amorphous Si33Te49Se18 was studied in r2SCAN+rVV10 (remark: a learned potential made the glass; this method failed its lab check; its conductivities tend to be low), where its κ_AF(100 K) equals 0.102 W/mK, its κ_AF(150 K) equals 0.110 W/mK, its κ_AF(200 K) equals 0.114 W/mK, its κ_AF(250 K) equals 0.116 W/mK, its κ_AF(400 K) equals 0.119 W/mK and its κ_AF(500 K) equals 0.120 W/mK.
amorphous 52ZrO2·35HfO2·13Ta2O5 was studied in r2SCAN+rVV10 (remark: a learned potential made the glass; this method failed its lab check; its conductivities tend to be low), where its κ_AF(600 K) equals 1.05 W/mK.